Simulation summary

With r2SCAN, we obtain for Pt on Ti's site in tetragonal PbTiO3 (P4mm) a net atomic charge of Pt from Bader analysis, defect charge state 0 of 1.66 e, a net atomic charge of Pt from Bader analysis, defect charge state -2 of 0.98 e and a net atomic charge of Pt from Bader analysis, defect charge state -4 of 0.10 e.
Calculations on a Pt interstitial in orthorhombic Sb2Se3 (Pnma) with r2SCAN+rVV10 (remark: this charge state isn't settled) yield a net atomic charge of Pt from Bader analysis, defect charge state +4 of 0.04 e, a net atomic charge of Pt from Bader analysis, defect charge state +2 of -0.11 e, a net atomic charge of Pt from Bader analysis, defect charge state 0 of -0.41 e, a net atomic charge of Pt from Bader analysis, defect charge state -2 of -0.58 e and a net atomic charge of Pt from Bader analysis, defect charge state -4 of -0.62 e.